First-principles data

## V3PO7, film with its surfaces parallel to the (11-20) planes, about 8 Å thick (on the ordered crystal's own axes), with Mn for the outermost V
r2SCAN results
ionization energy: 4.45 eV

## TiZr3S8 (space group No. 166), two-dimensional crystal, 2 layers
MS-PBEl results
ionization energy: 6.40 eV

## Sn2PbSe2Te (space group No. 156), (11-20) slab, 6.5 Å film
MS-B86bl results
ionization energy: 4.44 eV

## HgBa2Sb2 (space group No. 36), (100) slab, 9.7 Å film
GAM results
ionization energy: 3.64 eV

## Zn2Cd3Te5 (space group No. 119), (100) slab, 4.5 Å film
r2SCAN results
ionization energy: 5.54 eV

## PbLiCsSe2 (space group No. 12), (100) slab, 7.6 Å film
HSE03+SOC results
ionization energy: 4.55 eV

## AlIn4N5 (space group No. 8), (010) slab, 5.1 Å film
r2SCAN+D3(BJ) results
ionization energy: 5.17 eV

## La2OS2 (space group No. 36), (010) slab, 22.9 Å film
r2SCAN+D4 results
ionization energy: 4.87 eV

## NaCNS (space group Pnma), (010) surface, 10.0 Å film
r2SCAN+D3(BJ) results
ionization energy: 5.94 eV

## HgCu2GeS2Te2 (space group No. 42), (110) slab, 5.8 Å film
HSE06 results
ionization energy: 6.21 eV

## W2Ca3N6 (space group No. 139), (101) slab, 7.6 Å film
r2SCAN+SOC results
ionization energy: 4.40 eV

## Sc2AlNbO7 (space group Cm), (010) surface, 8.9 Å film
HSE06 results
ionization energy: 7.45 eV

## InAlAsSb (space group R3m), (11-20) surface, 4.3 Å film
r2SCAN results
ionization energy: 5.39 eV

## B2CS (space group No. 122), (110) slab, 10.2 Å film
r2SCAN+rVV10 results
ionization energy: 5.38 eV

## Ti2IrO5 (space group C2/m), (001) surface, 9.7 Å film
vdW-DF2 results
ionization energy: 4.54 eV

## CrSeBr (chromium selenide bromide) (space group No. 156), two-dimensional crystal, 1 layer
HSEsol results
remark: doubtful
ionization energy: 6.46 eV